Simulation summary

Sn$_{7}$S$_{2}$Se$_{2}$Te$_{3}$ (C2/m), at the lattice parameters of Pb$_{7}$S$_{2}$Se$_{2}$Te$_{3}$ / r2SCAN (remark: doubtful: the gap is so narrow that the bands may be crossed or inverted) / theoretical bandgap: 0.05 eV
TiVN (P4/nmm) / WC / theoretical bandgap: 0.00 eV